orthorhombic zirconium digermanide (space group Cmcm), (001) surface, top layer a half layer of ZrGe₂, then ZrGe₂ / r2SCAN / E_vac − EF 4.38 eV
La2MgIn8 (space group P4/mmm), (001) surface, ending in half a plane of Mg over 2 In / r2SCAN / E_vac − EF 3.72 eV
Fe2AlB2 (space group Cmmm), (010) surface, ending in half a plane of Al over Fe / r2SCAN / E_vac − EF 4.40 eV
L10 CuAu (space group P4/mmm), (100) surface, top layer a half layer of Cu, then Au / r2SCAN / E_vac − EF 4.67 eV
trigonal Sr₂Ni₃CuSi₂ (space group P3m1), (101̄0) surface, top layer a half layer of SrNiCu, then SrNi₂ / r2SCAN / E_vac − EF 3.09 eV
cubic ZrPt₃, (100) surface, top layer a half layer of Pt, then ZrPt / r2SCAN / E_vac − EF 4.78 eV
hexagonal SrAgBi (space group P6₃/mmc), (101̄0) surface, top layer Ag (out of AgBi), then Bi (out of AgBi) and 2 Sr / r2SCAN+rVV10 / E_vac − EF 3.57 eV
tetragonal PtGaCrO₆ (space group P4₂nm), (100) surface, top layer 3 O, then PtGaCr / r2SCAN / E_vac − EF 6.63 eV
tetragonal SrAu₂Ga₂ (space group P4/nmm), (100) surface, top layer SrAu₂Ga₂, then SrAu₂Ga₂ / r2SCAN / E_vac − EF 3.82 eV
RhAuIn4 (space group P4/mmm), (001) surface, ending in half a plane of Au over 2 In / r2SCAN / E_vac − EF 4.28 eV
rhombohedral Sc₃HfAl₈ (space group R3m), (0001) surface, top layer 3 Al, then Sc, Al and Hf / r2SCAN / E_vac − EF 4.47 eV
LaGe (space group Cmcm), (100) surface, ending in LaGe over LaGe / r2SCAN / E_vac − EF 3.44 eV